Calculated properties

r2SCAN predicts that an O atom (bonded to 2 In and 1 Ga; 3.85 Å from the defect) at an O vacancy (charge +2; the missing O was bonded to 1 In and 2 Ga; nearest metals Ga at 2.1 Å, In at 2.3 Å, Ga at 2.8 Å, In at 3.4 Å and Ga at 3.4 Å) in amorphous In-Ga oxide (In:Ga = 3:1) (remark: not checked against measurements; a learned potential made the glass; includes a lasting rearrangement of the glass; without the cell's charged background, about 0.2 eV higher per unit of positive charge; with the core hole its sign may differ) has an initial-state O 1s binding-energy shift (relative to its element's mean in the defect-free film) of -0.16 eV and an initial-state O 1s binding-energy shift (relative to the same atom without the defect) of 0.00 eV.
rev-vdW-DF2 on r²SCAN+rVV10 geometries predicts that one Au atom on free-standing single-layer trigonal-prismatic (1H) MoS2 with one top-face S vacancy, at 4% biaxial tensile strain (remark: the same calculation in r2SCAN+rVV10 missed its lab check) has a binding energy (at its deepest site, against the free atom, positive if bound) of 3.42 eV, an energy relative to the free atom (at the transition state for passing through) of 0.93 eV, an energy relative to an adatom on the pristine sheet (at its deepest site) of -2.48 eV and an energy relative to an adatom on the pristine sheet (at the transition state for passing through) of 1.86 eV.
r²SCAN+rVV10 predicts that the reaction Cl* + H* → HCl(g) (recombinative desorption) at neighbouring atoms of two dimers in one row (Ge-Cl and Ge-H) on otherwise clean Si0.75Ge0.25(001)(2×1) of an unrelaxed epilayer lattice-locked to silicon, −1.0% biaxial strain (2.36 nm² supercell) (remark: one random arrangement of the alloy) has a zero-point correction to the reaction energy (to the separated products) of -0.06 eV.
HSE06 ΔSCF gives a Ga atom (bonded to 1 H at 1.76 Å and 4 N at 1.99 to 2.03 Å; bonded to the added H; 1.6 Å into the GaN from the interface at the N face (000-1) of GaN) at interstitial H (charge -1; 2.2 Å into the GaN from the interface at the N face (000-1) of GaN) in a stack of Al2O3-covered GaN(0001) (remark: atoms' shifts narrowly missed their lab check; one small model of the interface; the glass has partly ordered) a core-level Ga 2p binding-energy shift (relative to the mean line inside the GaN without the defect) of -0.47 eV.
HSE06 gives a cobalt interstitial in diamond-cubic Ge (ground-state structure at each charge state q) an isotropic principal value of the elastic dipole (positive if it expands the crystal) (charge +1, Fermi level at the valence band top) of 3.7 eV.
LAK with a full core hole on r²SCAN geometries gives an O atom (neighbours Ga at 1.82 Å (which has 4 O), Ga at 1.92 Å (5 O), Zn at 1.92 Å (4 O)) in amorphous In-Ga-Zn oxide (In:Ga:Zn = 2:1:2) (defect-free, quenched sample 1, 1 eV broadening, energy scale calibrated to ZnO's measured peak) (remark: such values missed their lab check; a learned potential made the glass) an onset of the O K-edge absorption (where the cross-section reaches 0.25 Mb) of 532.54 eV, a centroid of the O K-edge absorption (over 528 to 548 eV) of 538.49 eV, a peak energy of the O K-edge absorption (1st of 2 peaks) of 536.0 eV and a peak energy of the O K-edge absorption (2nd of 2 peaks) of 538.8 eV.
CCSD(T)//ωB97X-D3(BJ) gives the gas-phase dissociation GeMe2Br2 → GeMeBr2 + CH3 (remark: not checked against measurements) a bond dissociation energy at 0 K of 3.36 eV.
r2SCAN predicts that a Ga atom (bonded to 4 O; 3.87 Å from the defect) at interstitial H (charge -1; as H on metal; nearest metals Ga at 1.6 Å, Ga at 2.4 Å, Zn at 2.4 Å, Ga at 2.8 Å and Zn at 2.9 Å) in amorphous In-Ga-Zn oxide (In:Ga:Zn = 1:3:2) (remark: such values missed their lab check; a learned potential made the glass; usually not the lowest form at this charge; includes a lasting rearrangement of the glass) has a quadrupole coupling C_Q of ⁷¹Ga of 15.6 MHz and a field-gradient asymmetry η of 0.25.
transition-state theory on HSE06-D3(BJ)//r²SCAN+rVV10 gives the reaction MoCl5 → MoCl4* + Cl* at a full inhibitor layer of dichlorodimethylsilane (bound by SiMe2Cl2 + H* → SiC2H6Cl* + HCl; 3.6 per nm²) on a-Al2O3 with a surface OH coverage of 7.2 per nm² (1.11 nm² supercell, gas pressure 10 Pa) (remark: not checked against measurements; a surface atom is drawn up, over an unknown barrier; an inhibitor lifts off the surface, over an unknown barrier; from a constrained structure, not a true saddle; includes a rearrangement of the surface; one patch of a glass that a learned potential made; other bonds change too; the slab has a lower form; the top may be a constrained point on the way into the layer; with estimated vibrations) a log10 of the rate constant of the reaction from the adsorbed state in s⁻¹ (400 °C) of -17.9.
scalar-relativistic ωB97M-V predicts that a single gas-phase pair of neutral F and Ar atoms (vs. Ecm, classical scattering on the repulsive part of V(r), lowest state found) (remark: not checked against measurements) has a momentum-transfer cross section (at 100 eV) of 2.17 Å², a momentum-transfer cross section (at 300 eV) of 1.27 Å², a momentum-transfer cross section (at 1000 eV) of 0.576 Å² and a momentum-transfer cross section (at 3000 eV) of 0.228 Å².
LAK on r²SCAN geometries predicts that a Ga atom (neighbours O at 1.82, 1.83, 1.88 and 1.91 Å; H at 2.19 Å; nearest metal Ga at 3.06 Å; 2.19 Å from the defect) at interstitial H (charge 0; as H on metal; nearest metals Zn at 1.8 Å, Ga at 2.2 Å, In at 2.5 Å, Ga at 3.2 Å and Ga at 3.4 Å) in amorphous indium gallium zinc oxide with an atomic ratio of In:Ga:Zn = 2:3:1 (remark: a learned potential made the glass; the structure isn't a minimum in HSE06; the isotropic part lacks core polarization; this form is never the stable one in HSE06) has an isotropic ⁶⁹Ga hyperfine coupling of -76.7 MHz, a principal ⁶⁹Ga hyperfine value (smallest in size) of -67.6 MHz, a principal ⁶⁹Ga hyperfine value (middle in size) of -80.3 MHz and a principal ⁶⁹Ga hyperfine value (largest in size) of -82.0 MHz.
scalar-relativistic CCSD(T) predicts that an isolated pair of neutral Li and Ge atoms (lowest electronic state found, relative to the separate atoms) (remark: not checked against measurements) has an interaction energy (0.3 Å apart) of 793.7 eV, an interaction energy (0.35 Å apart) of 551.7 eV, an interaction energy (0.4 Å apart) of 401.1 eV, an interaction energy (0.45 Å apart) of 300.4 eV, an interaction energy (0.5 Å apart) of 228.0 eV and an interaction energy (0.6 Å apart) of 133.0 eV.
RPBE//rev-vdW-DF2 predicts that Ir(C2H4)(a) → Ir(a) + C2H4(a) on the (211) face of iridium (remark: this method puts whole depositions too far uphill) has a reaction energy (each species adsorbed separately) of 0.22 eV.
r²SCAN + Boltzmann transport with electron-phonon scattering gives hexagonal LaGa2 [P6/mmm, no. 191] (remark: this method missed its lab check on Hall coefficients for a constant mean free path; the lattice has imaginary phonons at 295 K in one or more functionals; the phonons aren't converged) an ordinary weak-field Hall coefficient at 295 K (negative if electron-like) (field along a) of 5.46 ×10⁻¹⁰ m³/C, an ordinary weak-field Hall coefficient at 295 K (negative if electron-like) (field along c) of 5.96 ×10⁻¹⁰ m³/C, an ordinary weak-field Hall coefficient at 295 K (negative if electron-like) (averaged over directions) of 5.62 ×10⁻¹⁰ m³/C and a phonon-limited Hall mobility at 295 K (from the means over directions) of 11 cm²/(V s).
PBEsol gives Pca2₁ HfO2 with Ce on 12.5% of cation sites, the dopants filling neighbouring cation planes one after another along b (stress-free Hf28Ce4O64 supercell, uniform polarization switching with interchange of the polar and nonpolar layers) (remark: not checked against measurements) an energy of the reversed state relative to the start, with the dopants left in place of 0.0 meV per formula unit and a spontaneous polarization (half the charge switched along c) of 47.8 μC/cm².
ωB97M-V/C-PCM//B3LYP-D4 predicts that HF2⁻-mediated Ga–P bond scission in the GaP model cluster Ga(OH)2(H2O)-PH2 in water (3 additional explicit waters, etchant concentration 1 mol/L, via initial coordination of the entering group to the metal) (remark: this method missed its lab check; in ωB97M-V/SMD it lies below a neighboring minimum, so is no barrier from that side; includes the metal's uptake of water; the metal may hold too few waters) has a Gibbs energy of the third transition state relative to the separated reactants (Ga-P breaks, 25 °C) of -16.5 kJ/mol.
BEEF-vdW on rescaled rev-vdW-DF2 geometries gives N substituting for one Si atom at a depth of 0.5 Å in Si-terminated tetragonal WSi2(112) (nitrogen relaxes away from the ideal site) (remark: the same calculation in rev-vdW-DF2 missed its lab check on pure metals) a substitution energy (N taken from gaseous NH3 minus 3/2 H2, Si returned to solid Si) of 1.87 eV and a segregation energy (from the like site 4.4 Å deep, negative if this site is favored) of -2.36 eV.
LAK + Boltzmann transport with a constant mean free path gives Zr5Pb3Sn [P63/mcm] (r2SCAN structure) (remark: the same calculation in r2SCAN missed its lab check; so anisotropic that a polycrystal's value can lie far from the mean) an ordinary weak-field Hall coefficient at 295 K (negative if electron-like) (field along a) of -0.477 ×10⁻¹⁰ m³/C, an ordinary weak-field Hall coefficient at 295 K (negative if electron-like) (field along c) of 7.69 ×10⁻¹⁰ m³/C and an ordinary weak-field Hall coefficient at 295 K (negative if electron-like) (averaged over directions) of 2.25 ×10⁻¹⁰ m³/C.
CCSD(T)//ωB97X-D3(BJ) predicts that the gas-phase dissociative ionization e⁻ + SbH(NHMe)2 → Sb(NHMe)2 + H⁺ + 2 e⁻ (remark: not checked against measurements) has a thermochemical threshold energy at 0 K of 16.36 eV.
r²SCAN-D4//ωB97X-D3(BJ) gives gaseous Nb(NtBu)Br3 (name: tribromo(tert-butylimido)niobium) (remark: not checked against measurements) a vertical ionization energy of 9.13 eV, an adiabatic ionization energy of 8.79 eV, a vertical electron affinity of 1.16 eV, an adiabatic electron affinity of 1.70 eV and an anion vertical detachment energy of 2.01 eV.
r2SCAN predicts that an O atom (of a hydroxyl; neighbours Zn at 1.93 Å (which has 4 O), In at 2.25 Å (5 O), In at 2.33 Å (4 O); H at 0.973 Å; 0.97 Å from the defect) at interstitial H (charge -1; as a hydroxyl; nearest metals Zn at 2.4 Å, Ga at 2.6 Å, In at 2.6 Å, In at 2.9 Å and Zn at 3.2 Å) in amorphous InGaZnO4 (remark: not checked against measurements; a learned potential made the glass; it may ionize in a larger cell; metals trap two of the electrons, and in HSE06 such forms are almost never as stable as charge +1; includes a lasting rearrangement of the glass; without the cell's charged background, about 0.2 eV higher per unit of positive charge; with the core hole its sign may differ) has an initial-state O 1s binding-energy shift (relative to its element's mean in the defect-free film) of 0.70 eV and an initial-state O 1s binding-energy shift (relative to the same atom without the defect) of 1.49 eV.
r2SCAN gives In2O3 in the Ia-3 structure with 3.12% substitution of In by Si (9.5×10²⁰ cm⁻³) (neutral dopants periodically arranged on sites of symmetry -3 with 6-fold oxygen coordination, undoped lattice constants from r2SCAN, SOC omitted) (remark: the same calculation in HSE06 missed its lab check; another form is close in energy, and other methods may prefer it) a computed change in the band gap on doping (between the host-like band edges) of -0.094 eV.
PBEsol with a finer k-mesh on r²SCAN+rVV10 geometries predicts that a short-circuited TiN(111)/Hf0.5Zr0.5O2(001)/TiN(111) capacitor with a polar Pca2_1 film and Ti-terminated electrodes (8 cation planes thick, ordered alloy, rock-salt TiN strained to fit the film, abrupt single-domain model, polarization counted from cubic fluorite, polarized from bottom to top, with one O vacancy between cation planes 3 and 4 from the bottom, on a site that is threefold in the bulk, one per 79 Å², neutral cell) (remark: not checked against measurements; the film became distorted at an interface) has a vacancy formation energy (relative to O2 at 0 K, uncorrected) of 6.32 eV.
ωB97M-V//ωB97X-D3(BJ) gives the gas-phase ion-pair formation e⁻ + Mo(NtBu)2H2 → Mo(NtBu)2H⁺ + H⁻ + e⁻ (remark: not checked against measurements) a thermochemical threshold energy at 0 K of 8.92 eV.